{"formula": "MgPdPt4", "sg": "P2_1/m, No. 11", "xc": "r²SCAN", "Mg–Pd nearest-neighbor distance [Å]": 2.67, "smallest platinum–platinum separation d_min [Å]": 2.71}